Calculations on CsKFe2O4 (P2221, orthorhombic) with DFT-r2SCAN yield a formation energy of -1.78 eV/atom.
With r2SCAN+U+rVV10, we obtain for W2HI2Br3 (Cm, monoclinic) a formation energy of -0.30 eV/atom.